DFT results

We ran DFT (LDA) on the (0001) facet of trititanium aluminide (P63/mmc) (4.6 Å film) (remark: doubtful: it includes the strain energy of another functional's geometry) and found that its surface energy per unit area is 2.12 J/m^2.
We ran GFN1-xTB (tight binding) on SnSi5Ge6 (Cm) (remark: doubtful) and found that its electron band mass is 0.31 m_e.
When layered hexagonal AlN (P63/mmc) is calculated with HSE06@PBE, the calculated max. energy gap near E_F is 4.699 eV and the calculated HOMO-LUMO gap is 4.699 eV. When AlN (2H, P63mc) is measured, the band gap is 6.2 eV (direct).
When the (010) facet of TiZrSi4 (Amm2) (5.4 Å film) is calculated with DFT (LDA), the vacuum work function is 4.65 eV.
When the (001) facet of rutile germanium(IV) oxide (P42/mnm) (5.8 Å film) is calculated with DFT (LDA), the ionisation energy is 8.32 eV.
We ran DFT-PBE on a neutral N interstitial in Al2NP (R3m) (under -1.5% of biaxial strain in the (0001) plane (on the ordered crystal's own axes), 28-atom cell) and found that its calculated HOMO-LUMO gap is 0.000 eV.
When the (100) facet of PbSnBa2O6 (I4/m) (8.9 Å film) is calculated with rVV10, the electron affinity is 5.55 eV.
We ran PBE+D3(BJ) on WTaS4 (P-6m2) (under +1% of biaxial strain in the (0001) plane) and found that its average DOS within approximately ±0.4 eV of the Fermi level is 0.333 states/eV per atom.
We ran PET-OMat-S (machine-learned potential) on Zr substituting for Hf (next to 6 N) in Hf2NbCN2 (P3m1) (1 in 8) and found that its substitution energy E_sub is 0.06 eV.
When BaSrTi2O6 (Fm-3m) is calculated with RPBE, the volume per atom is 13.0 Å³/atom.
We ran DFT (LDA) on Be10HfZr (P6/mmm) and found that its volume per atom is 9.8 Å³/atom.
We ran DFT-PBE on the neutral O self-interstitial in rutile-type silicon(IV) oxide (24-atom cell, Si-rich) (remark: doubtful: it includes the strain energy of another functional's geometry) and found that its ΔE_f is 9.81 eV.
We ran DFT-r2SCAN on Cu2Pt (Immm) and found that its average DOS within approximately ±0.4 eV of the Fermi level is 0.421 states/eV per atom.
We ran DFT-r2SCAN on the (010) facet of PdPtSi2 (Pmc21) (12.0 Å film) and found that its average DOS within approximately ±0.2 eV of the Fermi level is 0.460 states/eV per atom.
When the (0001) surface of LuOF (R-3m) (18.6 Å film) is calculated with LAK, the electron affinity is 1.94 eV.
We ran DFT (LDA) on the (100) facet of hafnium titanate (I-4m2) (7.7 Å film) and found that its ionisation energy is 7.14 eV.
We ran DFT-PBE on Cd substituting for Ga (site 1 of 2) in Ga2Al3As4Sb (Cm) (1 in 6) (remark: doubtful) and found that its substitution energy E_sub is 0.81 eV.
When Al2GaInSc4O12 (R3) is calculated with DFT-r2SCAN (remark: doubtful: it includes the strain energy of another functional's geometry), the ΔH_mix relative to Sc2InAlO6 (R3) and Sc2GaAlO6 (R3) is -8.597 meV per atom.
We ran PET-OMat-S (machine-learned potential) on the (100) facet of NiPtSi2 (Pmn21) (7.0 Å film) and found that its surface energy per unit area is 1.51 J/m^2.
When a neutral Te-on-As antisite defect in Ge2As2Te5 (P-3m1) (36-atom cell, from the pure elements) is calculated with PBE+rVV10L (remark: doubtful: it includes the strain energy of another functional's geometry), the ΔE_f is 0.51 eV.
We ran PET-OMat-S (machine-learned potential) on Ga3AlN4 (P-43m) and found that its ΔH_mix relative to GaN (F-43m) and AlN (F-43m) is 1.805 meV per atom.
We ran MACE-MPA-0 (machine-learned potential) on MnLiS2 (R-3m) (remark: not the ground state) and found that its ΔE_f is -0.87 eV atom⁻¹.
When β-trisilicon tetranitride is calculated with DFT-PBEsol, the a is 7.648 Å and the length of lattice vector c is 2.919 Å. As measured, it has a = 7.608, c = 2.91 Å (β).
We ran rev-vdW-DF2 on Hf3Se5S (P31m) and found that its ΔE_f is -1.43 eV atom⁻¹.